DFT results

We ran GGA-PBEsol on YMn2Al2C (P4/mmm) and found that its density of states within about 0.4 eV of the Fermi level is 0.543 states/eV per atom, its spin polarisation near the Fermi level is -13.94 % and its largest spin moment on one atom is 0.932 μB.

When ScRh₄Ga₃ (R3̄m, #166) is calculated with GGA-PBEsol, the density of states within about 0.4 eV of the Fermi level is 0.334 states/eV per atom.

We ran optB88-vdW on S substituting for As (site 4 of 4) in Ga5Al2As4Sb3 (Cm) (1 in 12) (remark: doubtful: it includes the strain energy of another functional's geometry) and found that its substitution energy is -0.29 eV.

When YNb₂Ru₃ (P4/mmm, #123) is calculated with r2SCAN meta-GGA, the lattice constant a is 3.163 Å and the lattice constant c is 10.36 Å.

When In₂GaAs₃(100) surface (Cmc2₁, #36) (4.1 Å film) is calculated with rev-vdW-DF2, the electron affinity is 3.48 eV.

When HfZr₄Ag(110) surface (P4/mmm, #123) (4.4 Å film) is calculated with HISS, the calculated band gap is 0.00 eV.

When a (110)-oriented slab of VIrCuGa (about 10 Å thick, with Mn for the outermost Cu) is calculated with r2SCAN meta-GGA (remark: doubtful), the work function is 4.58 eV.

When V3RuCN (C2) is calculated with PBEsol+DMFT, the largest lasting moment of a d shell in the paramagnet is 0.193 μB, the largest instantaneous moment of a d shell is 1.808 μB and the mass enhancement of the quasiparticles is 1.272.

When a neutral missing copper atom (VCu) in PdCuIn₄ (I422, #97) (24-atom cell) is calculated with r2SCAN meta-GGA, the density of states within about 0.4 eV of the Fermi level is 0.397 states/eV per atom.

We ran HSE06 hybrid DFT on a neutral missing hydrogen atom (VH) (5-fold site) in CsKPdH₂ (I4mm, #107) (25-atom cell) and found that its calculated widest gap near the Fermi level is 0.894 eV, its calculated gap between filled and empty levels is 0.894 eV, its net spin moment of the cell is 1 μB and its largest spin moment on one atom is 0.173 μB.

When titanium-site molybdenum (MoTi) in Ti₂Co₃Ni (R3̄m, #166) (1 in 8) is calculated with HSE06 hybrid DFT, the spin polarisation near the Fermi level is -29.62 %, the net spin moment of the cell is 14.46 μB and the largest spin moment on one atom is 1.954 μB.

We ran r2SCAN meta-GGA on Ti₃Ru₂(110) surface (P4/mmm, #123) (4.3 Å film) and found that its surface energy is 2.34 J/m².

We ran HSE06 hybrid DFT on a neutral Ca vacancy in SrCaTe4 (P4/nbm) (24-atom cell, from the pure elements) (remark: doubtful: it includes the strain energy of another functional's geometry) and found that its formation energy is 4.54 eV.

We ran DFT-LDA on a neutral missing oxygen atom (VO) (site 4 of 4) in CaZrTi₂O₇ (C2, #5) (33-atom cell) and found that its calculated widest gap near the Fermi level is 2.831 eV and its calculated gap between filled and empty levels is 0.601 eV.

We ran r2SCAN meta-GGA on Ir₃Ni₃GeSi₅ (Pmm2, #25) and found that its volume is 12.8 Å³ per atom.

We ran r2SCAN meta-GGA on Ta₂IrRu₅Si₄ (I4/mmm, #139) and found that its volume is 13.5 Å³ per atom.

When YInSe₂ (R3̄m, #166) is calculated with r2SCAN meta-GGA, the elastic constant C44 is 23.40 GPa, the Poisson's ratio (Hill average) is 0.256, the longitudinal speed of sound in a polycrystal is 3.718 km/s, the transverse speed of sound in a polycrystal is 2.129 km/s and the elastic Debye temperature is 230.2 K.

We ran HSE06 hybrid DFT on sulfur-site selenium (SeS) (site 2 of 3) in Ag₂HgSnS₄ (Pmn2₁, #31) (1 in 16) and found that its calculated widest gap near the Fermi level is 1.022 eV and its calculated gap between filled and empty levels is 1.022 eV. In experiments on undoped Ag2HgSnS4 (wurtzite-stannite, Pmn21), the band gap is 1.32 eV.

When tin-site gallium (GaSn) in cubic inverse perovskite Ba₃SnN (1 in 8) is calculated with BLYP, the density of states within about 0.4 eV of the Fermi level is 1.160 states/eV per atom.

We ran MACE-MPA-0 (machine-learned potential) on Nb2PtAl3 (P63/mmc) and found that its elastic constant C44 is 75.24 GPa, its highest zone-centre vibration of the computed cell is 428.4 cm⁻¹, its Poisson's ratio (Hill average) is 0.290, its longitudinal speed of sound in a polycrystal is 5.929 km/s, its transverse speed of sound in a polycrystal is 3.223 km/s and its elastic Debye temperature is 425.6 K.

When titanium-site scandium (ScTi) in TiCo₂Pt (P4₂/mmc, #131) (1 in 8) is calculated with GGA-PBEsol, the substitution energy is 0.45 eV.

When TiTaIn₂(110) surface (P4/mmm, #123) (6.2 Å film) is calculated with GGA-PBEsol, the density of states within about 0.2 eV of the Fermi level is 0.958 states/eV per atom.

We ran r2SCAN+D4 on a 2D sheet of LaAt₃ (Cmcm, #63) (2 layers) and found that its mean electron effective mass is 1.33 electron masses.

When a (101)-oriented slab of Ti₂WSi₂ (about 11 Å thick (on the ordered crystal's own axes), with Zr for the outermost Ti) is calculated with HSE06 hybrid DFT, the calculated band gap is 0.00 eV.